Within r²SCAN, gamma-ZrH in P42/mmc (+0.8% biaxial strain in the (001) plane) is found to have a lowest zone-centre optic mode frequency (negative when imaginary) of 149.8 cm⁻¹.
Within HSE06+D3(BJ), C11H20N2O3 in P1 (at 4 GPa) (remark: doubtful) is found to have an electron band mass of 7.08 m₀.
Within PBEsol, orthorhombic IrPtW₂ in Pmmm is found to have a lowest zone-centre optic mode frequency (negative when imaginary) of 110.1 cm⁻¹.
Within BEEF-vdW, C14 NbCo2 in P63/mmc (remark: doubtful: it includes the strain energy of another functional's geometry) is found to have a heat of formation of -0.1 eV/atom. In experiments on NbCo2 (Fd-3m), the formation enthalpy is -13.7 kcal/mol (298 K).